| formula | space group | system | theory | mean atomic volume [Å3/atom] |
|---|---|---|---|---|
| L21 MnPd2In | - | (001) biaxial strain, ε = -1.5% | MACE-MPA-0 (machine-learned potential) | 16.5 |
| RhPd3Zn4 | P4/mmm, #123 | - | PET-OMat-S (machine-learned potential) | 14.2 |
| CaSnSeO6 | P312 | - | SevenNet-0+D3(BJ) (machine-learned potential) | 12.8 |
| MoCuNi2 | Pmm2, #25 | - | r2SCAN | 12.0 |